Pd$_5$In$_7$ (space group I4mm, No. 107)
functional: HSE03
mean atomic volume: 20.6 Å³ per atom

Cu$_2$ZrP$_2$ (space group P-3m1, No. 164), in the Cu$_2$ZrAs$_2$ lattice
functional: DFT-LDA
lowest zone-center optical phonon frequency (negative if imaginary): 87.49 cm^-1

Rb$_6$OTe$_2$ (space group Fm-3m, No. 225)
functional: HSE06 hybrid DFT
formation enthalpy: -1.05 eV/atom

ordered Hg$_{0.5}$Zn$_{0.5}$PbTe$_2$ (space group C2/m, No. 12)
functional: SOGGA
DOS near E$_F$ (about ±0.2 eV): 0.318 states/eV per atom

Ta$_2$VSi$_2$ (space group P4/mbm, No. 127)
functional: DFT (PBEsol)
mean atomic volume: 14.6 Å³ per atom

MnV4W (space group F-43m)
functional: r2SCAN meta-GGA
DOS near E$_F$ (about ±0.2 eV): 0.720 states/eV per atom
spin polarization near the Fermi level: 69.77 %
largest on-site spin moment: 3.552 Bohr magnetons

CuAl$_3$ (space group Pmmn, No. 59)
functional: DFT (PBEsol)
electron-phonon resistivity at 300 K: 5.1 μΩ·cm

half-Heusler TiPtGe, -1.6% biaxial strain parallel to (001)
functional: DFT (PBEsol)
calculated band gap E$_g$: 0.84 eV